Computed values

| Crystal | Symmetry | Case | Theory | Remark | Result |
|---|---|---|---|---|---|
| wurtzite GaN | P63mc | Zn migration by the interstitial mechanism, path: the lowest for long-range travel within one plane, charge +2 | r²SCAN | a rival form or path lies close; not checked against measurements | migration volume (positive if pressure raises the barrier) 4.1 Å3; dE_m/dε for in-plane biaxial strain, (001) plane (ε > 0 in tension) -52 meV/%; minimum strain derivative of the migration barrier over orientations, uniaxial stress along [100] (tensile strain positive) -52 meV/%; (∂E_m/∂ε)_max over orientations, uniaxial stress along [100], tension positive 35 meV/% |
| wurtzite ZnO | P63mc | Si migration by the vacancy mechanism, path: the lowest for long-range travel within one plane, on Zn's site, paired with a vacancy of Zn, charge 0 | GGA-PBEsol | a rival form or path lies close; not checked against measurements | migration volume (positive if pressure raises the barrier) -3.1 Å3; dE_m/dε for in-plane biaxial strain, (001) plane (ε > 0 in tension) 11 meV/%; minimum strain derivative of the migration barrier over orientations, uniaxial stress along [100] (tensile strain positive) -7 meV/%; (∂E_m/∂ε)_max over orientations, uniaxial stress along [100], tension positive 23 meV/% |
| C-type Y₂O₃ | - | C–vacancy pair moving on the O sublattice, path: the lowest for long-range travel, charge 0 | GGA-PBEsol | a rival form or path lies close; not checked against measurements | migration volume (positive if pressure raises the barrier) 9.1 Å3; dE_m/dε for in-plane biaxial strain, (001) plane (ε > 0 in tension, min. over orientations) -193 meV/%; rate of change of the diffusion barrier with equibiaxial tensile strain in the (001) plane, highest value over orientations 12 meV/%; minimum strain derivative of the migration barrier over orientations, uniaxial stress along [110] (tensile strain positive) -92 meV/%; (∂E_m/∂ε)_max over orientations, uniaxial stress along [110], tension positive 16 meV/% |
| MgO | Fm-3m | Ni migration by the vacancy mechanism, path: the lowest for long-range travel, on Mg's site, paired with a vacancy of Mg, charge -2 | GGA-PBEsol | a rival form or path lies close; not checked against measurements | migration volume (positive if pressure raises the barrier) 5.6 Å3 |
| alpha-Al₂O₃ | - | Y–vacancy pair moving on the Al sublattice, path: the lowest for long-range travel, charge -3 | HSE06 | a rival form or path lies close; not checked against measurements | migration volume (positive if pressure raises the barrier) 5.0 Å3; dE_m/dε for in-plane biaxial strain, (001) plane (ε > 0 in tension) -95 meV/%; minimum strain derivative of the migration barrier over orientations, uniaxial stress along [100] (tensile strain positive) -280 meV/%; (∂E_m/∂ε)_max over orientations, uniaxial stress along [100], tension positive 110 meV/% |
| AlN | - | Be–vacancy pair moving on the Al sublattice, path: the lowest for long-range travel within one plane, charge -4 | r²SCAN | the pair may not be bound; a rival form or path lies close; not checked against measurements | migration volume (positive if pressure raises the barrier) 0.0 Å3; dE_m/dε for in-plane biaxial strain, (001) plane (ε > 0 in tension) -12 meV/%; minimum strain derivative of the migration barrier over orientations, uniaxial stress along [100] (tensile strain positive) -68 meV/%; (∂E_m/∂ε)_max over orientations, uniaxial stress along [100], tension positive 38 meV/% |
| diamond-cubic Ge | Fd-3m | W migration by the interstitial mechanism, path: the lowest for long-range travel, charge 0 | r²SCAN | a change of spin could lower the barrier; a rival form or path lies close; this method missed its lab check | migration volume (positive if pressure raises the barrier) 18.9 Å3; dE_m/dε for in-plane biaxial strain, (001) plane (ε > 0 in tension, min. over orientations) -114 meV/%; rate of change of the diffusion barrier with equibiaxial tensile strain in the (001) plane, highest value over orientations -103 meV/%; minimum strain derivative of the migration barrier over orientations, uniaxial stress along [110] (tensile strain positive) -82 meV/%; (∂E_m/∂ε)_max over orientations, uniaxial stress along [110], tension positive -30 meV/% |
| alpha-Ti | P63/mmc | B migration by the interstitial mechanism, path: the lowest for long-range travel within one plane | GGA-PBEsol | this method missed its lab check | migration volume (positive if pressure raises the barrier) -1.9 Å3; dE_m/dε for in-plane biaxial strain, (001) plane (ε > 0 in tension) -5 meV/%; minimum strain derivative of the migration barrier over orientations, uniaxial stress along [100] (tensile strain positive) -55 meV/%; (∂E_m/∂ε)_max over orientations, uniaxial stress along [100], tension positive 26 meV/% |
| Si | - | Pd diffusing interstitially, path: the lowest for long-range travel, charge 0 | r²SCAN | this method missed its lab check | migration volume (positive if pressure raises the barrier) 5.3 Å3; dE_m/dε for in-plane biaxial strain, (001) plane (ε > 0 in tension) -40 meV/%; minimum strain derivative of the migration barrier over orientations, uniaxial stress along [110] (tensile strain positive) -28 meV/%; (∂E_m/∂ε)_max over orientations, uniaxial stress along [110], tension positive -10 meV/% |
| Rh | Fm-3m | O migration by the interstitial mechanism, path: the lowest for long-range travel | RPBE | the same calculation in PBEsol missed its lab check | migration volume (positive if pressure raises the barrier) 0.9 Å3; dE_m/dε for in-plane biaxial strain, (111) plane (ε > 0 in tension, min. over orientations) -116 meV/%; rate of change of the diffusion barrier with equibiaxial tensile strain in the (111) plane, highest value over orientations 11 meV/%; strain derivative of the migration barrier for uniaxial stress along [100] (tensile strain positive) -6 meV/% |
| Au | - | Au vacancy migration, path: a nearest-neighbour hop | RPBE | the same calculation in PBEsol missed its lab check | migration volume (positive if pressure raises the barrier) 3.2 Å3; dE_m/dε for in-plane biaxial strain, (111) plane (ε > 0 in tension, min. over orientations) -19 meV/%; rate of change of the diffusion barrier with equibiaxial tensile strain in the (111) plane, highest value over orientations -9 meV/%; minimum strain derivative of the migration barrier over orientations, uniaxial stress along [100] (tensile strain positive) -39 meV/%; (∂E_m/∂ε)_max over orientations, uniaxial stress along [100], tension positive 17 meV/% |
| Cu | - | C diffusing interstitially, path: the lowest for long-range travel | GGA-PBEsol | this method missed its lab check | migration volume (positive if pressure raises the barrier) 1.8 Å3; dE_m/dε for in-plane biaxial strain, (111) plane (ε > 0 in tension, min. over orientations) -121 meV/%; rate of change of the diffusion barrier with equibiaxial tensile strain in the (111) plane, highest value over orientations 73 meV/%; minimum strain derivative of the migration barrier over orientations, uniaxial stress along [100] (tensile strain positive) -35 meV/%; (∂E_m/∂ε)_max over orientations, uniaxial stress along [100], tension positive 61 meV/% |